Computed values

Within DFT (r2SCAN), NbMoB2 in #38 (fixed CrMoB2 cell) is found to have a theoretical energy gap of 0.00 eV.
ordered Cu4Sn0.5Ge0.5 in #89 (uniaxial strain ε = +1% along [110]) was studied in DFT (PBEsol), where its theoretical energy gap equals 0.00 eV.